Compound  Symmetry  Theory  Remark  Highest phonon wavenumber at q = 0 (without LO–TO splitting) [cm⁻¹]
BaCaLi2P2  P-3m1  PBEsol  without LO-TO splitting  419